tetragonal IrTaTi$_2$ [P4$_2$/mmc, no. 131] | DFT-LDA | density of states within about 0.2 eV of the Fermi level: 1.030 states/eV per atom
geikielite (magnesium titanate) [R-3, no. 148], -4.5% uniaxial strain along [0001] | HSE | theoretical smallest direct gap: 5.277 eV [observed: unstrained MgTiO3 (geikielite, R-3): band gap 3.7 eV]